compound & case & theory & remark & result \\
\hline
OH-terminated amorphous HfO₂ (6.7 OH nm⁻²) & reaction O-H* + Hf(NMe2)4 → O-Hf(NMe2)3* + HNMe2 (Hf(NMe2)4 = tetrakis(dimethylamido)hafnium) at a full inhibitor layer of benzoic acid (bound by PhCOOH + OH* → C7H5O2* + H2O; 5.0 per nm²), less one molecule per cell,, 1.19 nm² cell & rev-vdW-DF2//r2SCAN+rVV10 & not checked against measurements; a higher saddle may lie on the way; a surface atom is drawn up, over an unknown barrier; an unconfirmed saddle; one patch of a glass that a learned potential made; the inhibitors move aside, over an unknown barrier & transition-state energy (relative to the separated reactants) 2.23 eV; activation barrier (from the adsorbed state) 2.88 eV; shift of the transition-state energy by the inhibitor (inhibited less uninhibited surface, each at its best site) 3.90 eV \\
TiN(111) with θ(O) = 1 at the next N sites and θ(H) = 1/3 on top of the O & bis(ethylcyclopentadienyl)ruthenium adsorbed on a full inhibitor layer of 3-hexyne (bound by hexyne + H* → C6H11*; 3.1 per nm²), less one molecule per cell,, 1.62 nm² cell & optB88-vdW//r2SCAN+rVV10 & not checked against measurements & molecular adsorption energy (negative if bound) -0.75 eV \\